DFT results

[PBEsol] NiAg6 (space group I4/mmm): V/N = 15.7 A^3/atom
[MGGAC] Fe4IrAl5 (space group P4/mmm): near-Fermi-level density of states (DOS, window half-width ≈ 0.2 eV) = 0.752 states/eV per atom, spin polarization ratio near the Fermi energy = -59.88 %, maximum spin magnetic moment on a single atom = 2.285 μB
[RS-DDH] Mg4WTe3O16 (space group C2): calculated energy band gap = 5.08 eV
[PBEsol] rhombohedral NaScSSe (space group R3m): E_form = -1.68 eV/atom
[rVV10] monoclinic C₂H₆Zn (space group P2₁/c): electron band mass = 0.61 m₀
[PBEsol] hexagonal Ti₆NiAs₂ (space group P6̄2m): lattice parameter a = 6.892 Å, unit-cell edge length c = 3.316 Å, density ρ = 6.035 g/cm³, mean NN distance = 2.537 Å
[r2SCAN] tetragonal MoCo₂Pt (space group P4/mmm): speed of sound (longitudinal, polycrystalline) = 5.381 km s⁻¹, polycrystalline transverse sound velocity = 2.929 km s⁻¹, Debye temperature from elastic wave velocities = 414.5 K
[PBEsol+DMFT] Fe2Rh2Pd3 (space group R3m): largest paramagnetic-state d-shell local moment at long times = 2.697 μB, maximum short-time (τ = 0) d-shell moment = 2.909 μB
[PET-OMat-S (machine-learned potential)] tetragonal AgCd₅ (space group I4/mcm): E_form = -0.01 eV/atom
[TM] SrZrSb (space group I4/mmm), +2.4% biaxial strain in the (001) plane: near-Fermi-level density of states (DOS, window half-width ≈ 0.2 eV) = 1.063 states/eV per atom, elastic strain energy = 9.981 meV/atom, average of the two in-plane principal stresses (tension taken as positive) = 2.233 GPa
[LDA] tetragonal AgSbH₆ (space group I4/mmm): near-Fermi-level density of states (DOS, window half-width ≈ 0.4 eV) = 0.128 states/eV per atom
[LDA] tetragonal AlSe (space group I4/mmm) (remark: doubtful: the gap is so narrow that the bands may be crossed or inverted): calculated energy band gap = 0.04 eV
[mBEEF] Cd6TiO8 (space group Fm-3m), at 2 GPa: V/N = 13.6 A^3/atom
[PET-OMat-S (machine-learned potential)] hexagonal Mn₃Ge (space group P6₃/mmc): V/N = 11.6 A^3/atom
[r2SCAN] monoclinic SnCdSSe (space group P2/m), under biaxial strain of -0.8% in the (001) plane: threshold energy for strong absorption (10 per micrometer) = 1.490 eV, reflectivity at 589 nm = 47.74 %, optical constant n at 589 nm = 4.019, optical constant n at 193 nm = 1.143, 193 nm extinction coefficient = 1.855
[rev-vdW-DF2] orthorhombic CuO₂F (space group C222₁), under biaxial strain of -2% in the (001) plane: near-Fermi-level density of states (DOS, window half-width ≈ 0.2 eV) = 0.188 states/eV per atom, elastic strain energy = 4.010 meV/atom, average of the two in-plane principal stresses (tension taken as positive) = -2.575 GPa